Calculated properties

HISS predicts that a Ti-for-Nb substitution (Ti_Nb) (site 1 of 3) in trigonal CGa6Nb10 [No. 162] (substitution level 1/30) has a density of electronic states g(E) within roughly 0.4 eV on either side of the Fermi level of 0.422 states/eV per atom.
HSE12s gives a neutral Ti vacancy (site 2 of 2) in Ti3Nb3Ir2 [Pmm2] (32-atom cell) a density of electronic states g(E) within roughly 0.4 eV on either side of the Fermi level of 0.684 states/eV per atom.
MS1 predicts that a Bi-for-Pt substitution (Bi_Pt) in cubic Ag3Pt [No. 221] (substitution level 1/8) has a density of electronic states g(E) within roughly 0.4 eV on either side of the Fermi level of 0.292 states/eV per atom.
r²SCAN+SOC gives monoclinic HgSe6Sn5 [No. 12] a density of electronic states g(E) within roughly 0.4 eV on either side of the Fermi level of 0.269 states/eV per atom.
PBEsol predicts that a neutral N interstitial defect (N_i) in orthorhombic AsNiSb [No. 31] (supercell size: 24 atoms) has a density of electronic states g(E) within roughly 0.4 eV on either side of the Fermi level of 0.414 states/eV per atom.
MS-B86bl predicts that a neutral S vacancy (next to 3 Sn) in WSn3S4Se4 [R3m] (48-atom cell) has a density of electronic states g(E) within roughly 0.4 eV on either side of the Fermi level of 0.263 states/eV per atom.
HSE06 gives a Fe-for-Pt substitution (Fe_Pt) in cubic PtRhSi [No. 216] (substitution level 1/8) a density of electronic states g(E) within roughly 0.4 eV on either side of the Fermi level of 0.258 states/eV per atom, a spin polarization near the Fermi level of -15.30 %, a net spin magnetic moment per cell of 3.717 μ_B and a maximum local spin moment of 3.249 μ_B.
r²SCAN+SOC predicts that a Nb-for-Sc substitution (Nb_Sc) (site 2 of 3) in monoclinic Ir6Sc5Sn [No. 12] (substitution level 1/10) has a density of electronic states g(E) within roughly 0.4 eV on either side of the Fermi level of 0.302 states/eV per atom.
r²SCAN gives an In-for-Sc substitution (In_Sc) (site 1 of 3) in rhombohedral S8Sc5Y3 [No. 166] (substitution level 1/10) a density of electronic states g(E) within roughly 0.4 eV on either side of the Fermi level of 0.464 states/eV per atom.
GAM gives monoclinic Al2CuGaHf3Rh2 [No. 8] (remark: doubtful: the average over energy may be far from the value at the Fermi level itself, and can even change the other way) a density of electronic states g(E) within roughly 0.4 eV on either side of the Fermi level of 0.424 states/eV per atom.
r²SCAN gives trigonal C2HfZr [No. 164] a density of electronic states g(E) within roughly 0.4 eV on either side of the Fermi level of 0.134 states/eV per atom.
LDA gives the neutral P vacancy (V_P) (next to 3 Ru and 6 Y) in hexagonal PRuY [No. 189] (supercell size: 27 atoms) a density of electronic states g(E) within roughly 0.4 eV on either side of the Fermi level of 0.504 states/eV per atom.
LDA gives the neutral Cu vacancy (V_Cu) (site 2 of 3) in tetragonal Bi8Cu3La4 [No. 115] (supercell size: 30 atoms) a density of electronic states g(E) within roughly 0.4 eV on either side of the Fermi level of 0.429 states/eV per atom.
r²SCAN+SOC predicts that C substituting for N (site 1 of 4) in Hf3Ti4N7 [R-3m] (14.3% C) has a density of electronic states g(E) within roughly 0.4 eV on either side of the Fermi level of 0.341 states/eV per atom.
HSE06 predicts that Nb substituting for Ta (site 2 of 2) in TaIr [Pmma] (16.7% Nb) has a density of electronic states g(E) within roughly 0.4 eV on either side of the Fermi level of 0.563 states/eV per atom.
PBEsol gives a neutral H interstitial defect (H_i) in tetragonal Ca2Ga4InZn3 [No. 115] (supercell size: 30 atoms) (remark: doubtful: it relaxed to a cell whose proportions differ from the given one's by over 8%) a density of electronic states g(E) within roughly 0.4 eV on either side of the Fermi level of 0.281 states/eV per atom.
vdW-DF-C09 predicts that a neutral Ni interstitial in BaIrNiAs2 [I-4m2] (25-atom cell) has a density of electronic states g(E) within roughly 0.4 eV on either side of the Fermi level of 0.576 states/eV per atom.
r²SCAN+rVV10 gives a Cd-for-vanadium substitution (Cd_V) in tetragonal MgO4V2 [No. 141] (substitution level 1/8) a density of electronic states g(E) within roughly 0.4 eV on either side of the Fermi level of 0.355 states/eV per atom, a spin polarization near the Fermi level of 8.30 % and a maximum local spin moment of 1.578 μ_B.
HSE06 predicts that monoclinic Au2La4PbPt [No. 8] has a density of electronic states g(E) within roughly 0.4 eV on either side of the Fermi level of 0.666 states/eV per atom.
HSE06+D3(BJ) predicts that tetragonal Nb2S [No. 129] has a density of electronic states g(E) within roughly 0.4 eV on either side of the Fermi level of 0.411 states/eV per atom.
r²SCAN+SOC gives a neutral Ba vacancy (14-fold site) in Ba3Mg4Au4 [Immm] (33-atom cell) a density of electronic states g(E) within roughly 0.4 eV on either side of the Fermi level of 0.488 states/eV per atom.
r²SCAN gives a Cu-for-Pd substitution (Cu_Pd) (next to 4 Ag and 8 Pd) in monoclinic AgPd4 [No. 12] (substitution level 1/28) a density of electronic states g(E) within roughly 0.4 eV on either side of the Fermi level of 1.305 states/eV per atom.
r²SCAN+rVV10 gives the neutral Sb vacancy (V_Sb) (4-fold site) in tetragonal NiRh4Sb3Sr2 [No. 115] (supercell size: 30 atoms) a density of electronic states g(E) within roughly 0.4 eV on either side of the Fermi level of 0.702 states/eV per atom, a spin polarization near the Fermi level of -19.28 %, a net spin magnetic moment per cell of 4.043 μ_B and a maximum local spin moment of 0.909 μ_B.
HSE06 gives Pt substituting for Pd (site 1 of 4) in NbPd9Ag2 [P4/mmm] (1 in 18) a density of electronic states g(E) within roughly 0.4 eV on either side of the Fermi level of 0.510 states/eV per atom.
r²SCAN gives Cl substituting for S (site 4 of 7) in NbW3S7Se [Cm] (1 in 14) a density of electronic states g(E) within roughly 0.4 eV on either side of the Fermi level of 0.171 states/eV per atom.
LDA predicts that cubic BaFeO3 has a density of electronic states g(E) within roughly 0.4 eV on either side of the Fermi level of 0.302 states/eV per atom, a spin polarization near the Fermi level of -26.78 % and a maximum local spin moment of 2.745 μ_B.
HSE06 predicts that the neutral Pt self-interstitial (Pt_i) in triclinic Ga3PtY4 [No. 1] (supercell size: 32 atoms) has a density of electronic states g(E) within roughly 0.4 eV on either side of the Fermi level of 0.566 states/eV per atom.
optB88-vdW predicts that tetragonal Al4Co2CuRu [No. 123] has a density of electronic states g(E) within roughly 0.4 eV on either side of the Fermi level of 0.354 states/eV per atom.
PBEsol gives cubic MoOsTa2 [No. 225] a density of electronic states g(E) within roughly 0.4 eV on either side of the Fermi level of 0.319 states/eV per atom.
r²SCAN predicts that cubic CrGa2Ir [No. 225] has a density of electronic states g(E) within roughly 0.4 eV on either side of the Fermi level of 0.371 states/eV per atom, a spin polarization near the Fermi level of 56.64 % and a maximum local spin moment of 3.379 μ_B.
OFR2 gives a neutral O interstitial defect (O_i) in triclinic Al11LaPd [No. 2] (supercell size: 26 atoms) a density of electronic states g(E) within roughly 0.4 eV on either side of the Fermi level of 0.383 states/eV per atom.
HISS gives the neutral Ni vacancy (V_Ni) in filled β-Mn-type Mo3NNi2 (supercell size: 24 atoms) (remark: doubtful: the average over energy may be far from the value at the Fermi level itself, and can even change the other way) a density of electronic states g(E) within roughly 0.4 eV on either side of the Fermi level of 0.421 states/eV per atom.